Computed values

Q: What does hybrid DFT (HSE06) give for CsCr5S8 [C2/m]?
A: The theoretical energy gap is 2.07 eV.